Computed values

Crystal	System	Functional	Remark	Result
amorphous GaZnO_x (Ga/Zn = 1/1)	Zn atom (bonded to 4 O at 1.91 to 2.22 Å), defect-free, quenched sample 8	r2SCAN with semicore states	such values missed their lab check; a learned potential made the glass	QCC C_Q for Zn-67 27.3 MHz
amorphous Ga-Zn oxide (Ga:Zn = 1:2)	Zn atom (bonded to 4 O; 3.54 Å from the defect) at an O vacancy (charge +2; the missing O was bonded to 1 Ga and 2 Zn; nearest metals Zn at 1.7 Å, Ga at 2.6 Å, Zn at 3.1 Å, Zn at 3.2 Å and Ga at 3.3 Å)	HSE06 on r2SCAN geometries	such values missed their lab check; a learned potential made the glass	QCC C_Q for Zn-67 14.4 MHz
amorphous In-Zn oxide (In:Zn = 2:1)	Zn atom (bonded to 5 O; 2.73 Å from the defect) at interstitial H (charge +1; as a hydroxyl; nearest metals In at 2.5 Å, In at 2.6 Å, Zn at 2.7 Å, In at 2.8 Å and Zn at 2.9 Å)	LAK on r2SCAN geometries	such values missed their lab check; a learned potential made the glass	QCC C_Q for Zn-67 -18.2 MHz
amorphous InZnO_x (In/Zn = 1/5)	Zn atom (bonded to 4 O; 3.72 Å from the defect) at interstitial H (charge -1; as a hydroxyl; nearest metals Zn at 2.3 Å, Zn at 2.3 Å, Zn at 2.5 Å, Zn at 2.5 Å and In at 2.6 Å)	r2SCAN	such values missed their lab check; a learned potential made the glass; it may ionize in a larger cell; metals trap two of the electrons, and in HSE06 such forms are almost never as stable as charge +1	QCC C_Q for Zn-67 22.0 MHz; quadrupole asymmetry parameter η 0.67
glassy InGaZnO$_4$	Zn atom (bonded to 5 O; to 4 O without the defect; 3.55 Å from the defect) at an O vacancy holding one H (charge -1; as H on metal; the missing O was bonded to 1 In and 2 Ga; nearest metals Ga at 1.7 Å, Ga at 1.8 Å, In at 2.4 Å, Zn at 2.8 Å and Zn at 3.2 Å)	r2SCAN	such values missed their lab check; a learned potential made the glass; metals trap two of the electrons, and in HSE06 such forms are almost never as stable as charge +1	QCC C_Q for Zn-67 33.9 MHz; quadrupole asymmetry parameter η 0.57
amorphous GaZnO_x (Ga/Zn = 1/5)	Zn atom (bonded to 4 O; 3.30 Å from the defect) at an O vacancy holding two H (charge 0; as two H on metals; the missing O was bonded to 1 Ga and 3 Zn; nearest metals Ga at 1.6 Å, Zn at 2.1 Å, Zn at 2.2 Å, Zn at 3.0 Å and Zn at 3.5 Å)	HSE06 on r2SCAN geometries	such values missed their lab check; a learned potential made the glass; includes a lasting rearrangement of the glass	QCC C_Q for Zn-67 28.7 MHz
amorphous InGaZnO_x (In/Ga/Zn molar ratio 2/1/3)	Zn atom (bonded to 4 O; 3.65 Å from the defect) at an O vacancy holding one H (charge -1; as H on metal; the missing O was bonded to 2 In and 2 Zn; nearest metals In at 2.2 Å, In at 2.3 Å, Zn at 2.4 Å, Ga at 2.9 Å and Zn at 3.0 Å)	r2SCAN	such values missed their lab check; a learned potential made the glass; it may ionize in a larger cell; metals trap two of the electrons, and in HSE06 such forms are almost never as stable as charge +1	QCC C_Q for Zn-67 30.8 MHz; quadrupole asymmetry parameter η 0.09
amorphous InZnO_x (In/Zn = 1/1)	Zn atom (bonded to 6 O; 3.81 Å from the defect) at an O vacancy (charge 0; the missing O was bonded to 1 In and 3 Zn; nearest metals In at 1.9 Å, Zn at 2.0 Å, Zn at 2.3 Å, Zn at 2.4 Å and In at 2.9 Å)	r2SCAN	such values missed their lab check; a learned potential made the glass; it may ionize in a larger cell	QCC C_Q for Zn-67 8.4 MHz; quadrupole asymmetry parameter η 0.84
amorphous InZnO_x (In/Zn = 1/3)	Zn atom (bonded to 4 O at 1.91 to 2.07 Å), defect-free, quenched sample 5	r2SCAN with semicore states	such values missed their lab check; a learned potential made the glass; the sign means little, as η is near 1	QCC C_Q for Zn-67 13.2 MHz